Calculated properties

Q: What does DFT (LDA) give for the barium iridium hydride Ba2IrH5 [I4mm] (remark: doubtful)?
A: The hole mass (harmonic mean over directions) is 1.555 m_e.

Task: estimate the DFT (LDA) result for the barium lead telluride BaPbTe2 [R3m].
Answer: hole mass (harmonic mean over directions) 1.048 m_e

Q: What does DFT-PBEsol give for Li3Y2ScS3Te3 [P31m]?
A: The hole mass (harmonic mean over directions) is 0.340 m_e, the shear modulus (Hill average) is 14.93 GPa, the Young's modulus (Hill average) is 40.08 GPa, the highest zone-centre vibration of the computed cell is 383.1 cm⁻¹, the energy of mixing from LiYSTe and LiScSTe in the P3m1 structure is 4.727 meV/atom and the Poisson's ratio (Hill average) is 0.342.

Q: What does DFT (LDA) give for BaMgO2 [P4/nmm] (remark: doubtful)?
A: The hole mass (harmonic mean over directions) is 1.375 m_e.

Q: What does r2SCAN+D3(BJ)-ATM give for Hf4TiS6Se4 [P3m1]?
A: The hole mass (harmonic mean over directions) is 0.225 m_e.

Q: What does DFT-PBEsol give for Ba6ZrS8 [Fm-3m] (remark: doubtful)?
A: The hole mass (harmonic mean over directions) is 0.796 m_e.

Q: What does DFT-r2SCAN give for AgTlSnClF5 [P1] (remark: doubtful)?
A: The hole mass (harmonic mean over directions) is 7.466 m_e.

Task: estimate the r2SCAN+D3(BJ) result for the magnesium zinc sulfide Mg3Zn4S7 [R3m].
Answer: hole mass (harmonic mean over directions) 0.629 m_e

Task: estimate the DFT-PBEsol result for the potassium sodium copper arsenide K3NaCu2As2 [Pm].
Answer: hole mass (harmonic mean over directions) 1.425 m_e, shear modulus (Hill average) 11.15 GPa, Young's modulus (Hill average) 28.89 GPa, highest zone-centre vibration of the computed cell 287.4 cm⁻¹, energy of mixing from Na2CuAs and K2CuAs in the Cmcm structure 13.94 meV/atom and Poisson's ratio (Hill average) 0.295

Task: estimate the DFT-PBEsol result for the cesium zinc arsenide CsZnAs [P-6m2].
Answer: hole mass (harmonic mean over directions) 0.156 m_e, shear modulus (Hill average) 21.80 GPa, Young's modulus (Hill average) 53.81 GPa, elastic constant C11 87.18 GPa and elastic constant C12 28.43 GPa

Task: estimate the r2SCAN+D3(BJ) result for SnPt3S6Se2 [P3m1].
Answer: hole mass (harmonic mean over directions) 1.585 m_e

Task: estimate the DFT (LDA) result for LiSrSb [P63/mmc].
Answer: hole mass (harmonic mean over directions) 0.172 m_e

Q: What does DFT-PBEsol give for the lithium calcium phosphide LiCaP [P-62m]?
A: The hole mass (harmonic mean over directions) is 0.314 m_e, the shear modulus (Hill average) is 43.42 GPa, the Young's modulus (Hill average) is 102.4 GPa, the elastic constant C11 is 97.01 GPa and the elastic constant C12 is 23.65 GPa.

Task: estimate the DFT-r2SCAN result for SrZrGe2O7 [C2].
Answer: hole mass (harmonic mean over directions) 2.155 m_e

Q: What does DFT-HSE06 give for the potassium thallium tin bromide KTlSn2Br6 [R3]?
A: The hole mass (harmonic mean over directions) is 0.485 m_e, the shear modulus (Hill average) is 2.37 GPa, the Young's modulus (Hill average) is 6.06 GPa, the highest zone-centre vibration of the computed cell is 178.2 cm⁻¹, the energy of mixing from TlSnBr3 and KSnBr3 in the R3c structure is 0.228 meV/atom and the Poisson's ratio (Hill average) is 0.279.

Task: estimate the DFT-r2SCAN result for BeCu2SnSe2S2 [C2].
Answer: hole mass (harmonic mean over directions) 0.350 m_e, highest zone-centre vibration of the computed cell 489.1 cm⁻¹ and energy of mixing from BeCu2SnSe4 and BeCu2SnS4 in the I-4 structure 7.712 meV/atom